Computed values

r²SCAN run on Zn4Mg8Ba (110) (I4/mmm) (remark: on the BaZn2 side of (110), C next to Ba, H to Ba and Mg) finished: r2SCAN E_act for CH4_ads dissociation = 1.72 eV, dissociative adsorption barrier of gas-phase CH4 (r2SCAN) = 1.582 eV, E_ads(dissociated CH4, adjacent fragments, r2SCAN) = 0.80 eV, DFT-r2SCAN transition-state energy for bond cleavage in CH4 = 1.58 eV
r²SCAN run on Al2MnCr2Mo (001) (P4mm) (remark: on the Cr side of (001), next to Cr) finished: r2SCAN E_act for CH4_ads dissociation = 0.97 eV, dissociative adsorption barrier of gas-phase CH4 (r2SCAN) = 0.91 eV, E_ads(dissociated CH4, adjacent fragments, r2SCAN) = 0.04 eV, DFT-r2SCAN transition-state energy for bond cleavage in CH4 = 0.91 eV
r²SCAN run on AuY2 (210) (Pnma) (remark: on (210), C next to Y, H to Au and Y) finished: r2SCAN E_act for CH4_ads dissociation = 0.85 eV, dissociative adsorption barrier of gas-phase CH4 (r2SCAN) = 0.572 eV, E_ads(dissociated CH4, adjacent fragments, r2SCAN) = -0.68 eV, DFT-r2SCAN transition-state energy for bond cleavage in CH4 = 0.57 eV
r²SCAN run on CsTl5Bi2 (Immm), (001) surface (remark: on (001), C next to Cs and Tl, H to Tl) finished: r2SCAN E_act for CH4_ads dissociation = 2.71 eV, dissociative adsorption barrier of gas-phase CH4 (r2SCAN) = 2.629 eV, E_ads(dissociated CH4, adjacent fragments, r2SCAN) = 2.05 eV, DFT-r2SCAN transition-state energy for bond cleavage in CH4 = 2.63 eV